compound & space group & method & remark & formation energy [eV per atom] \\
\hline
NiCo$_2$Si$_6$ & P$\bar{3}$m1 & DFT-PBEsol & - & -0.55 \\
ordered Al$_{0.2}$Sc$_{0.8}$N & I4/m & vdW-DF-C09 & doubtful: it includes the strain energy of another functional's geometry & -2.23 \\
Nb$_2$Ta$_2$Sr$_2$Ba$_3$O$_{15}$ & P3m1 & SevenNet-l3i5+D3(BJ) (machine-learned potential) & - & -3.00 \\
PtHfSe$_2$Te$_2$ & Pm & DFT (LDA) & doubtful: it includes the strain energy of another functional's geometry & -0.66 \\